Computed values

We ran r2SCAN on Ni7Fe in P4/mmm and found that its volume per atom is 11 A^3/atom.
We ran HSE06 on GaCdSbS in Pmn21 and found that its theoretical minimum direct band gap is 1.00 eV.
We ran r2SCAN0, of the electrons alone, at long wavelengths on calcite-type AlBO3 in R-3c and found that its optical anisotropy Δn is 0.067 and its refr. index is 1.705.
When Zn2Na2Si2O7 in Ama2 is calculated with r2SCAN, the volumetric mass density is 3.59 g/cm3, the energy above the lowest-energy combination of other phases is -5 meV per atom and the atomization energy per atom is 5.05 eV per atom.
We ran r2SCAN on InAlP2 in P-4m2 and found that its magnetic moment per atom is 0.0 μB/atom.
We ran HSEsol on Ba2GeP2 in P21/c and found that its magnetic moment per atom is 0.0 μB/atom.
We ran r2SCAN on Ba4OF3 in R-3m and found that its r.m.s. velocity on the Fermi surface is 3.79 10⁵ m/s, its plasma frequency for light polarized along a is 3.04 eV, its plasma frequency along the b axis is 3.04 eV and its plasma frequency along the c axis is 1.54 eV.
When Ti2HfC in Cmmm is calculated with r2SCAN, the volumetric mass density is 7.61 g/cm3, the energy above the lowest-energy combination of other phases is 77 meV per atom, the atomization energy per atom is 6.34 eV per atom and the DOS at the Fermi level is 0.72 per eV per atom.
When ZrHf3O8 in P1 is calculated with r2SCAN, the LTC in the direction of easiest heat flow at 300 K from the phonon Boltzmann equation at the r2SCAN level is 10.13 W/m-K.
When CuGd3O6 in R-3 is calculated with r2SCAN+U, the volume per atom is 14 A^3/atom.
When GaCdAgTe3 in I-42d is calculated with r2SCAN, the formation energy is -0.4 eV per atom.
When V3NbO8 in Pmma is calculated with r2SCAN+U, the volume per atom is 11 A^3/atom.
We ran AMSET without the carriers' screening of phonons (r2SCAN's bands fitted to HSE06's, with spin-orbit coupling) on In2ZnAg2S5 in Cm and found that its fraction of electron scattering due to polar phonons in the pure crystal at 900 K is 94 %, its n-type power factor anisotropy at 900 K (AMSET, best-axis peak over worst-axis value at the same doping) is 1.2, its maximum n-type power factor along the best axis at 900 K (AMSET) is 5.3 μW/(cm K²), its electron conductivity σn at 900 K (10¹⁹ electrons/cm³, AMSET) is 79 S/cm and its μn from AMSET at 900 K and 10¹⁹ electrons/cm³ is 49 cm2/V·s.
When Cu2SrO2 in I41/amd (carriers: both) is calculated with PBEsol, with HSE06's band energies, the share of electron resistivity from LA and TA phonon scattering (nearest 5%) is 0.00 % and the electron density-of-states effective mass (HSE06) is 0.36 m_e.
When ZrBa4N4 in P-1 is calculated with Boltzmann equation in r2SCAN, the wave-like tunneling fraction of the lattice thermal conductivity at 300 K from the Boltzmann transport equation with r2SCAN is 38.26 %, the anisotropy factor κ_lat(max)/κ_lat(min) at T = 300 K from the BTE with the r2SCAN meta-GGA is 1.33, the minimum principal component of κph(300 K) from the BTE at the r²SCAN level is 0.94 W/m-K, the mean phonon Γ/ω at 300 K (r2SCAN BTE) is 6.83 %, the average lattice thermal conductivity at 300 K from the Boltzmann transport equation with r2SCAN is 1.05 W/m-K and the direction-averaged κL (r2SCAN, 300 K, 20 nm grains) is 0.824 W/m-K.
When TaZnO3 in P-31m is calculated with HSE06, the theoretical minimum direct band gap is 2.91 eV.
We ran r2SCAN on TaRuO4 in I41md and found that its shear modulus μ is 100 GPa and its elastic modulus (E) is 264 GPa.
When the (10-10) facet of WSr3N3 in P63/m is calculated with r2SCAN, the E_surf is 0.7 J/m^2.
When OsMn in Pm-3m (double counting: fixed, bands: r2scan, kelvin: 600) is calculated with r2SCAN+DMFT at 600 K with a fixed double counting, paramagnetic, with an assumed rate for phonons, the ρ(T = 600 K) calculated within DMFT is 52.3 μΩ-cm and the thermopower S (DMFT, PM phase, 600 K) is -3 μV K⁻¹.
We ran r2SCAN on CdAg2SiTe4 in I-4 and found that its volume per atom is 32 A^3/atom.
We ran phonons alone in r2SCAN, at 300 K on Ir2LaAs2 in P4/nmm and found that its electron λ_mfp (300 K, r2SCAN) is 4.8 nm.
When Ga2SiS in I-42d is calculated with r2SCAN, the phononic thermal conductivity κph parallel to the crystallographic a axis at 300 K from the BTE at the r2SCAN level is 12.91 W/m-K, the lattice thermal conductivity along the b axis at 300 K (BTE, r2SCAN) is 12.91 W/m-K, the r2SCAN BTE lattice thermal conductivity along c at 300 K is 13.53 W/m-K, the phonon mean-free-path at a normalised accumulated thermal conductivity of 0.5 at 300 K (Peierls–Boltzmann equation, r²SCAN) is 180.7 nm, the isotropic average of the lattice thermal conductivity tensor at 300 K without isotopic disorder (phonon Boltzmann equation, r2SCAN meta-GGA) is 13.30 W/m-K and the Γ_4ph/Γ_total of heat-carrying phonons at 300 K (r2SCAN, BTE) is 8.8 %.
When Y4AsSe3 in I4/mmm is calculated with r2SCAN, the formation energy is -2.0 eV per atom.
We ran perturbation theory (r2SCAN) on SnBi2S4 in R-3m and found that its electronic relative permittivity εel provided to AMSET is 14.2.
We ran r2SCAN on Ag2MgGeTe4 in I-42m and found that its shear modulus μ is 14 GPa and its elastic modulus (E) is 37 GPa.
We ran r2SCAN+rVV10 on Al2MgGeN4 in Pmn21 and found that its shear modulus μ is 110 GPa and its elastic modulus (E) is 277 GPa.
When the (110) surface of Tl2Ag2GeTe4 in Fmm2 is calculated with r2SCAN+rVV10, the E_surf is 0.3 J/m^2.
When TiMnLiO4 in Imma is calculated with r2SCAN+U, the magnetic moment per atom is 0.0 μB/atom.
When the (120) facet of K5AsS4Br2 in Amm2 is calculated with r2SCAN+rVV10, the E_surf is 0.3 J/m^2.
We ran r2SCAN+U on TcMnDy2O6 in P21/c (remark: 4f moments left out) and found that its largest local moment is 4.12 μ_B, its saturation magnetisation μ_0M_s is 0.20 T and its energy by which FM order is favored over the best competing order is -101 meV per magnetic atom.
We ran r2SCAN on the (30-31) facet of TlMgEr in P-62m and found that its work function is 3.8 eV.
When the (111) facet of InCu4Ca in F-43m is calculated with r2SCAN, the E_surf is 1.1 J/m^2.